Simulation summary

When Te on Cu's site at the extrinsic stacking fault on (111) in Cu (Fm-3m) is calculated with r2SCAN, the Bader charge of Te (on the site nearest the fault plane) is -0.15 e, the distance from Te to its nearest atom (on the site nearest the fault plane) is 2.619 Å, the Bader charge of Te (far from the fault) is -0.15 e, the distance from Te to its nearest atom (far from the fault) is 2.62 Å and the relaxation volume (far from the fault) is 13.5 Å³.
When CH₃CHCHC(CH₃)O* dissociation to CH₃CCHC(CH₃)O* + H* on the NiAl(110) surface exposing both Al and Ni is calculated with harmonic transition-state theory on r2SCAN+rVV10//rev-vdW-DF2 (remark: the same calculation in rev-vdW-DF2 missed its lab check on barriers), the log10 of the forward rate constant in s⁻¹ (200 °C) is 5.5, the log10 of the forward rate constant in s⁻¹ (300 °C) is 6.9, the log10 of the forward rate constant in s⁻¹ (400 °C) is 7.9, the log10 of the backward rate constant in s⁻¹ (300 °C, per site at unit coverages) is 8.2 and the log10 of the reaction probability per collision from the gas (300 °C) is 0.0.
We ran r2SCAN on a Ga atom (bonded to 4 O; 2.98 Å from the defect) at interstitial H (charge -1; as a hydroxyl; nearest metals Zn at 2.5 Å, Ga at 2.6 Å, Ga at 2.6 Å, Zn at 2.7 Å and In at 3.0 Å) in amorphous InGaZnO4 (remark: such values missed their lab check; a learned potential made the glass; it may ionize in a larger cell; metals trap two of the electrons, and in HSE06 such forms are almost never as stable as charge +1; includes a lasting rearrangement of the glass) and found that its quadrupole coupling C_Q of ⁷¹Ga is 18.8 MHz and its field-gradient asymmetry η is 0.44.
We ran HSE06-D3(BJ)//r2SCAN+rVV10 on the reaction Al(NMe2)3* → Al vacancy + Al(NMe2)3(g) at a top Al atom (originally bonded to 4 F and 2 O) on non-crystalline AlOF (rebuilt surface, 1.39 nm² simulation cell) (remark: not checked against measurements; a state may be metastable; one site of one small amorphous model) and found that its desorption energy of the etch product is 3.79 eV.
When Al on Si's site next to a vacancy of N in Si2N2O (Cmc21) (charge 0, atom: O with 1 Si at 1.61 Å and 1 Al at 1.67 Å, 1.7 Å from the defect) is calculated with HSE06 ΔSCF on r2SCAN geometries (remark: such values missed their lab check), the core-level O 1s binding-energy shift (relative to the perfect crystal) is -0.64 eV.
We ran r2SCAN+rVV10 on a 180° domain wall of (010) orientation in HfO₂ in its polar orthorhombic Pca2_1 structure (locally Pbca wall with reversed tetragonal pattern and polar layers in register, biaxial strain -2% across the polar axis) (remark: not checked against measurements) and found that its calculated band gap (of a single domain, on the supercell's k-mesh) is 4.97 eV, its calculated band gap (with the walls, on the supercell's k-mesh) is 4.90 eV, its valence band edge relative to a single domain's is -0.02 eV and its conduction band edge relative to a single domain's is -0.08 eV.
When an S atom (bonded to O and Si of the surface) of adsorbed atomic S on hydroxylated α-cristobalite SiO₂(101) (single silanols, 4.9 OH/nm²) (surface concentration Γ = 0.61 nm⁻²) is calculated with r2SCAN ΔSCF on r2SCAN+rVV10 geometries (remark: its lab check passed, but had no case like this; at best metastable, as a reacted form is lower; a bond of the surface opens), the core-level S 2p3/2 binding energy (from the vacuum level of the adsorbate-free surface, calibrated to one measured line) is 169.54 eV.
We ran LC-ωPBE-D3(BJ)/SMD//B3LYP-D4 with no outer waters on the aqueous half-reaction [WO(OH)4(H2O)]⁻ + H⁺ + e⁻ ⇌ [W(OH)5(H2O)]⁻ (remark: the same calculation in ωB97M-V/SMD missed its lab check; the method's mean absolute error on like measurements is 0.44 V) and found that its standard reduction potential vs SHE is -1.17 V.
We ran r2SCAN+rVV10 on polar orthorhombic (Pca21) HfO2 with Al on 6.25% of the cation sites and compensating vacancies on 1.56% of the O sites (clamped to the polar phase's (001) plane at -2% biaxial strain, in its own lowest orientation, one quasi-random Hf30Al2O63 cell) and found that its effective coordination number of Al is 5.1, its mean bond length of Al is 1.909 Å, its effective coordination number of Hf is 6.6, its mean bond length of Hf is 2.122 Å, its effective coordination number of O is 3.3 and its mean bond length of O is 2.107 Å.
When a neutral Mo atom interacting with a neutral Cs atom in vacuum (lowest state found, referenced to the free atoms) is calculated with scalar-relativistic CCSD(T) (remark: not checked against measurements), the interaction energy (1.4 Å apart) is 57.46 eV, the interaction energy (1.5 Å apart) is 38.75 eV, the interaction energy (1.6 Å apart) is 26.12 eV, the interaction energy (1.8 Å apart) is 11.74 eV and the interaction energy (2.2 Å apart) is 2.512 eV.
When orthorhombic RuSb (Pnma, #62) is calculated with LAK (remark: not checked against measurements), the product ρλ of resistivity and mean free path (constant mean free path, along a) is 15.6 ×10⁻¹⁶ Ω m², the product ρλ of resistivity and mean free path (constant mean free path, along b) is 9.33 ×10⁻¹⁶ Ω m², the product ρλ of resistivity and mean free path (constant mean free path, along c) is 14.5 ×10⁻¹⁶ Ω m² and the product ρλ of resistivity and mean free path (constant mean free path, averaged over directions) is 12.5 ×10⁻¹⁶ Ω m².
When (Mg, Hf)-codoped w-GaN with Mg on 8.33% and Hf on 8.33% of cation sites ((0001) film, -2% epitaxial strain, one Ga₄₀Mg₄Hf₄N₄₈ SQS supercell) is calculated with LDA (remark: not checked against measurements), the lattice constant a is 3.139 Å and the lattice constant c is 5.223 Å.